CaB5C2N2H3 in Cm
functional: HSE06
magnetization M: 0.0 μB/atom

BaBi6O4(PO4)4 in P-1
functional: HSE06
magnetization M: 0.0 μB/atom

BiBeO(PO4) in P3_1
functional: r2SCAN
magnetization M: 0.0 μB/atom

Cu2GeI4 in P-3m1
functional: r2SCAN
magnetization M: 0.0 μB/atom

Li2BiSbO6 in C2
functional: HSE06
magnetization M: 0.0 μB/atom

Ti18O17N13 in Amm2
functional: r2SCAN
magnetization M: 0.0 μB/atom

Ir16Si31 in I-43m
functional: r2SCAN
magnetization M: 0.0 μB/atom

MnSn2V8WO28 in P-1
functional: r2SCAN
magnetization M: 0.0 μB/atom

Sc2MgMn2Ni2Cu2Sb5 in R3m
functional: r2SCAN
remark: the magnetic order is undecided
magnetization M: 0.7 μB/atom

TaIr4Si in P2_1/m
functional: r2SCAN
magnetization M: 0.0 μB/atom

NH4Mg3AlSi3O10(OH)2 in P2_1
functional: r2SCAN
magnetization M: 0.0 μB/atom

LiZnBeAlS4 in P2_1
functional: r2SCAN
magnetization M: 0.0 μB/atom